Calculated properties

| Formula | System | Theory | Remark | Result |
|---|---|---|---|---|
| a shorted capacitor of polar (Pca21) Hf0.5Zr0.5O2 (111) between Rh(111) electrodes | 6 cation planes thick, ordered alloy, fcc Rh strained to fit the film, abrupt single-domain model, polarization counted from cubic fluorite, with 1 O added for each outermost cation at its top interface, at the top electrode | spin-polarized r2SCAN+rVV10 on geometries relaxed without spin | the same calculation in r2SCAN+rVV10 missed its lab check; includes any change in the interface's bonding | n-type Schottky barrier for P away from the electrode relative to P toward it -0.13 eV |
| polar Pca2_1 Hf₀.₅Zr₀.₅O₂(001) slab between the (110) faces of two tungsten electrodes shorted together | 8 cation planes thick, ordered alloy, bcc W strained to fit the film, abrupt single-domain model, polarization counted from cubic fluorite, with 1/2 O added and 1/2 H added for each outermost cation at its top interface, at the top electrode | r2SCAN+rVV10 | this method missed its lab check; includes any change in the interface's bonding | n-type Schottky barrier for P away from the electrode relative to P toward it -0.06 eV; effective screening length of the metal–ferroelectric interface -0.005 Å |
| MFM capacitor at V = 0 (film: Pca21 Hf₀.₅Zr₀.₅O₂ (001), both electrodes: TiN (111) with Ti termination) | 8 cation planes thick, ordered alloy, rock-salt TiN strained to fit the film, abrupt single-domain model, polarization counted from cubic fluorite, with Pt in place of the metal of the electrode's first plane at its top interface, at the bottom electrode | PBEsol with a finer k-mesh on r2SCAN+rVV10 geometries | the same calculation in r2SCAN+rVV10 missed its lab check; an electrode reconstructed; includes any change in the interface's bonding | n-type Schottky barrier for P away from the electrode relative to P toward it 0.49 eV |
| parallel-plate capacitor of wurtzite-type Al₀.₆₇Sc₀.₃₃N(0001) with both Pt(111) plates grounded | 8 cation planes thick, ordered alloy with zigzag chains of the rarer cation, fcc Pt strained to fit the film, abrupt single-domain model, with Ti in place of the metal of the electrode's first plane at its top interface, at the bottom electrode | spin-polarized r2SCAN+rVV10 on geometries relaxed without spin | the same calculation in r2SCAN+rVV10 missed its lab check; an electrode reconstructed; includes any change in the interface's bonding | n-type Schottky barrier for P away from the electrode relative to P toward it -0.57 eV |
| IrO₂(101)/PbZr₀.₅Ti₀.₅O₃(001)/IrO₂(101) capacitor (P4mm film, O-terminated electrodes) under short-circuit conditions | 11 cation planes thick, ending in PbO, ordered alloy, rutile IrO2 strained to fit the film, single domain | RPBE on r2SCAN+rVV10 geometries | the same calculation in r2SCAN+rVV10 missed its lab check; the electrode is strained by up to 5.9%; an interface reacted; includes any change in the interface's bonding | n-type Schottky barrier for P away from the electrode relative to P toward it 0.44 eV |
| (0001)-oriented wurtzite Al₀.₆₇Sc₀.₃₃N between short-circuited titanium-terminated TiN(111) electrodes | 8 cation planes thick, ordered alloy with zigzag chains of the rarer cation, rock-salt TiN strained to fit the film, abrupt single-domain model, with 1/3 N removed and 1/3 O added for each outermost cation at its top interface, at the top electrode | TASK on r2SCAN+rVV10 geometries | the same calculation in r2SCAN+rVV10 missed its lab check; the electrode is strained by up to 5.6%; includes any change in the interface's bonding | n-type Schottky barrier for P away from the electrode relative to P toward it -0.37 eV |
| polar Pca2_1 Hf₀.₅Zr₀.₅O₂(111) slab between the (0001) faces of two ruthenium electrodes shorted together | 6 cation planes thick, ordered alloy, hcp Ru strained to fit the film, abrupt single-domain model, polarization counted from cubic fluorite, with Ta in place of the metal of the electrode's first plane at its top interface, at the bottom electrode | PBEsol on r2SCAN+rVV10 geometries | the same calculation in r2SCAN+rVV10 missed its lab check; an electrode reconstructed; includes any change in the interface's bonding | n-type Schottky barrier for P away from the electrode relative to P toward it -0.25 eV |
| polar Pca2_1 ZrO₂(001) slab between the (0001) faces of two hafnium electrodes shorted together | abrupt-interface single-domain slab with 8 cation planes, film lattice imposed in plane on hcp Hf, zero of polarization at cubic fluorite | PBEsol with a finer k-mesh on r2SCAN+rVV10 geometries | the same calculation in r2SCAN+rVV10 missed its lab check; includes any change in the interface's bonding | n-type Schottky barrier for P away from the electrode relative to P toward it 0.15 eV |
| shorted MIM structure with ruthenium-terminated RuAl(001) plates and a (001)-oriented P4mm PbTiO₃ insulator | 16 cation planes thick, ending in TiO2 below and PbO above, CsCl-type RuAl strained to fit the film, abrupt single-domain model, at the top electrode | RPBE on r2SCAN+rVV10 geometries | the same calculation in r2SCAN+rVV10 missed its lab check; the electrode is strained by up to 8.0%; carriers spilled into the film in r2SCAN+rVV10, so barriers and fields reflect a pinned band edge, not the interface; includes any change in the interface's bonding | n-type Schottky barrier for P away from the electrode relative to P toward it -0.11 eV |
| a shorted capacitor of wurtzite Al0.86Sc0.14N (0001) between V-ended VN(111) electrodes | 8 cation planes thick, ordered alloy with zigzag chains of the rarer cation, rock-salt VN strained to fit the film, abrupt single-domain model | LDA on r2SCAN+rVV10 geometries | the same calculation in r2SCAN+rVV10 missed its lab check; includes any change in the interface's bonding | n-type Schottky barrier for P away from the electrode relative to P toward it -0.82 eV |
| shorted MIM structure with rhodium-terminated RhAl(001) plates and a (001)-oriented P4mm PbZr₀.₅Ti₀.₅O₃ insulator | 17 cation planes thick, ending in (Zr,Ti)O2, ordered alloy, CsCl-type RhAl strained to fit the film, abrupt single-domain model | RPBE on r2SCAN+rVV10 geometries | the same calculation in r2SCAN+rVV10 missed its lab check; the electrode is strained by up to 5.2%; carriers spilled into the film in r2SCAN+rVV10, so barriers and fields reflect a pinned band edge, not the interface; includes any change in the interface's bonding | n-type Schottky barrier for P away from the electrode relative to P toward it 1.36 eV |
| polar Pca2_1 HfO₂(001) slab between the (110) faces of two molybdenum electrodes shorted together | 8 cation planes thick, bcc Mo strained to fit the film, abrupt single-domain model, polarization counted from cubic fluorite, with 1/2 N added for each outermost cation at its top interface, at the top electrode | PBEsol with a finer k-mesh on r2SCAN+rVV10 geometries | the same calculation in r2SCAN+rVV10 missed its lab check; includes any change in the interface's bonding | n-type Schottky barrier for P away from the electrode relative to P toward it 0.06 eV |